DFT results

At the PBEsol level, Re replacing Ag (Re_Ag) in tetragonal AgAlTe₂ (silver aluminum telluride) [I4̄2d] (1 in 8) (remark: doubtful: the moment doesn't fit the electron count, so bands are partly filled on this k-mesh) shows a total magnetization of the cell of 0.815 Bohr magnetons and a largest on-site spin moment of 0.425 Bohr magnetons.
According to PBEsol+SOC, a neutral O vacancy (site 4 of 8) in Ti3SiO8 [Pm] (24-atom cell) has a total magnetization of the cell of 1.999 Bohr magnetons, a largest on-site spin moment of 0.618 Bohr magnetons and a maximum absolute site-resolved orbital moment m_orb of 0.017 Bohr magnetons.
According to r2SCAN+rVV10, Sn replacing Bi (Sn_Bi) in triclinic BiCrS₃ [P1̄] (1 in 6) (remark: doubtful: the moment doesn't fit the electron count, so bands are partly filled on this k-mesh) has a total magnetization of the cell of 17.16 Bohr magnetons and a largest on-site spin moment of 2.943 Bohr magnetons.
At the HSE06 level, Au replacing Pt (Au_Pt) in tetragonal CrPd₆Pt [P4/mmm] (1 in 4) (remark: doubtful) shows a total magnetization of the cell of 8.166 Bohr magnetons.